Formula	Space group	Case	Method	Result
Mn3Al9Si	P63/mmc	-	DFT-r2SCAN	equilibrium crystal shape (ECS) elongation 1.06; ECS flatness 1; fractional area of the dominant set of symmetry-equivalent faces on the Wulff polyhedron 31 %; mean specific surface energy of the Wulff polyhedron 1.471 J m⁻²; E_f of a 5 nm nanoparticle -0.073 eV atom⁻¹; Wulff shape sphericity Ψ 0.97
LiBa4CaSi8B4O28	Cm, no. 8	-	PBE0	volume 13 Å3/atom
HgIn3	P63/mmc, no. 194	-	r2SCAN+rVV10	formation energy 0.0 eV atom⁻¹
ZnC4N2H14Cl4	P21/c, no. 14	-	DFT-HSE06	calculated Eg^dir 5.43 eV
Ba7CaW8O32 (001) surface	I-4, no. 82	-	DFT-r2SCAN	surface energy 0.4 J m⁻²
Ti3SnO8	P2, no. 3	gap: HSE06	the Bethe-Salpeter equation (on r2SCAN's bands)	lowest singlet exciton binding energy from the Bethe–Salpeter equation 0.503 eV; splitting between the lowest singlet and the lowest bright exciton 0.000 meV; energy spacing from the lowest singlet exciton (S1) to the first nondark one 0.000 meV; total oscillator strength of the lowest bright exciton 1.41 per nm³; first bright exciton's oscillator strength in its most strongly absorbed polarisation 4.2 per nm³; exciton singlet–triplet splitting 48.8 meV
La2GaTe	Cmcm, no. 63	-	DFT-r2SCAN	bulk modulus B0 55 GPa
orthorhombic ZnSnN2	Pna21	-	an optimally tuned hybrid (PBE-based, with a spin-orbit correction)	offset of the lowest direct gap above the band gap, calculated with the optimally tuned hybrid 0.00 eV
LuMg4Al3Cr4S16	P2/m, no. 10	-	DFT-r2SCAN	formation energy -1.4 eV atom⁻¹
Y2GeO2	I4/mmm	-	DFT-r2SCAN	formation energy -2.7 eV atom⁻¹
Zr5Al3N	P63/mcm, no. 193	Cl at an interstitial site (Cl_i)	DFT-r2SCAN	change in total magnetic moment of the cell on adding one Cl atom 0.00 μB
AgCuHgSiSe4	I-4, no. 82	-	DFT-HSE06	calculated Eg^dir 0.91 eV; calculated Eg^SOC 0.84 eV; D_calc 6.11 g/cm^3; energy relative to competing phases 6 meV atom⁻¹
KNa2AsO4	I-42m	-	DFT-r2SCAN	D_calc 3.14 g/cm^3; cohesive energy Ec 4.03 eV atom⁻¹
SnNbO4 (010) surface	Cm, no. 8	-	DFT-r2SCAN	surface energy 0.6 J m⁻²
SbS2	C2/m, no. 12	Zr replacing Sb (ZrSb)	the study of a defect (r2SCAN+rVV10, against HSE06's band edges)	E_form (mid-gap Fermi level, growth conditions favoring the defect) 1.62 eV
orthorhombic bismuth orthotantalate	-	-	G₀W₀@r2SCAN	calculated smallest vertical QP gap minus fundamental QP gap (G₀W₀ without e–h interaction) 0.04 eV